According to r2SCAN ΔSCF on r2SCAN+rVV10 geometries, an O atom (bonded to H and C; donating an H bond to O) of intact adsorbed hexafluoroacetylacetone (enol) on bare Ge(100), with buckled dimers (p(2×2)) (coverage 0.78 per nm²) (remark: its lab check passed, but had no case like this) has an O 1s binding energy (referenced to the vacuum level of the adsorbate-free surface, calibrated to one measured line) of 537.27 eV.
According to r2SCAN on r2SCAN+rVV10 geometries, a C atom (bonded to 3 H and Al; C-Al 1.95 Å) of intact adsorbed AlMe2Cl on hydroxylated α-quartz SiO<sub>2</sub>(10-10) with 7.6 vicinal silanol groups per nm² (adsorption density 0.76 nm⁻²) has a ground-state QTAIM charge of C of -0.73 e, a C Bader charge (core-hole state, incl. hole charge) of -1.38 e and a change in adsorbate Bader electron population from the ground state to the core-hole state (overestimates electron transfer) of 0.07.